| compound | space group | system | method | remark | result |
|---|---|---|---|---|---|
| MnFePtCo | No. 99 | - | GGA-PBEsol | - | unit-cell edge length a 2.825 Å; unit-cell parameter c 6.351 Å; ρ_calc 11.95 g cm⁻³; nearest-neighbor distance averaged over all atoms 2.496 Å; separation of the closest pair of atoms 2.425 Å |
| Ga2SeS | No. 156 | isolated sheet, layer number N = 1 | DFT-LDA | doubtful | electron affinity χ 4.19 eV |
| (11-20) Ge3Si surface | No. 160 | 9.9 Å slab, dangling bonds saturated with H | r²SCAN | - | electron affinity χ 3.31 eV |
| NiSi2 | Fm-3m | (111) surface, 15.7 Å film | GGA-PBE | - | nearest-neighbor distance averaged over all atoms 2.339 Å; film thickness (nucleus to nucleus) 13.93 Å; separation of the closest pair of atoms 2.318 Å |
| (11-20) wurtzite ZnSe surface | No. 186 | 11.9 Å slab | GGA-PBEsol | - | nearest-neighbor distance averaged over all atoms 2.402 Å; film thickness (nucleus to nucleus) 10.27 Å; separation of the closest pair of atoms 2.364 Å |
| GeSi3 | C2/m | (100) surface, 12.6 Å film, hydrogen-capped | DFT-LDA | - | film thickness t between the outermost non-hydrogen atom centers 10.17 Å; closest contact distance among atoms other than hydrogen 2.329 Å |
| (11-20) GaBNP surface | No. 160 | 4.8 Å slab | HSE06@PBE | - | calculated Eg^dir 1.372 eV |
| η-AuSn4 | No. 68 | - | DFT-LDA | - | DOS near EF (about ±0.2 eV) 0.475 states/eV per atom |
| BiP | R3m | (11-20) surface, 8.1 Å film | PW91 | - | electron work function 3.97 eV |
| (100) LuZrSb surface | No. 139 | 8.5 Å slab | GGA-PBE | - | surface energy per unit area 1.29 J/m^2 |
| Li2TaNbO6 | No. 38 | - | GGA-PBEsol | - | unit-cell edge length a 5.625 Å; b lattice parameter 6.562 Å; unit-cell parameter c 7.526 Å; ρ_calc 4.587 g cm⁻³; nearest-neighbor distance averaged over all atoms 1.895 Å; separation of the closest pair of atoms 1.775 Å |
| MgZnO2 | P3m1 | neutral Mg vacancy, under +2% of biaxial strain in the (0001) plane, 36-atom cell, from the pure elements | r²SCAN+D3(BJ) | - | defect formation energy 9.20 eV |